Crystal, Space group, System, Method, Remark, Conduction-band effective mass [m0]
NaLaZr2O6, P4/mmm, -, DFT-r2SCAN, doubtful, 0.62
silver thiogallate, R-3m, -, DFT-HSE06, -, 0.33
C3H20N4S10, Fmm2, -, rVV10, -, 1.00
Na2FeC5N6H4O3, Pnnm, "under biaxial strain of -3% in the (001) plane, other dimensions fixed", DFT-PBEsol, -, 8.51
C8O4Se2, Pca21, constrained to the C8O4S2 lattice, DFT (LDA), -, 2.70
SnO, Pmn21, +2.25% shear strain between [100] and [001], rev-vdW-DF2, -, 0.34
TeO2, C2/c, -, r²SCAN+rVV10, -, 0.52
C6H8As2, P21/c, -, HSE06+D3, -, 0.50
MgMn2O8, P-3m1, -, HLE17, -, 3.79
ordered MgS0.25Se0.75, Amm2, "(001) biaxial strain, ε = +2.4%", DFT-HSE06, -, 0.22
BaCdAsF, P4/nmm, +0.75% uniaxial strain along [001], DFT-PBEsol, -, 0.25
Al5GaN5As, P1, "(001) biaxial strain, ε = -2.4%", DFT-r2SCAN, -, 0.28
thallium(I) fluoride, Fm-3m, -, DFT (LDA), -, 0.22
Pb3Sn2SeTe4, Cm, -, DFT-r2SCAN, doubtful, 0.14
SrAgTeI, P4/nmm, -, LMBJ, -, 0.30
CaInAlSe4, I-4, "(100) biaxial strain, ε = -1%", OFR2, -, 0.30